Calculated properties

BN (F-43m), Cr on B's site, charge +1, spin 1, about Td symmetry, nucleus: B with 4 N at 1.56 to 1.57 Å, 3.62 Å from the atom with the most spin, mean of 6 alike; r2SCAN on HSE06 geometries (remark: in a test radical the isotropic part was over 25% off the all-electron value); a_iso(¹¹B): 0.22 MHz; dipolar hyperfine coupling T of ¹¹B (A∥ = a_iso + 2T): 0.58 MHz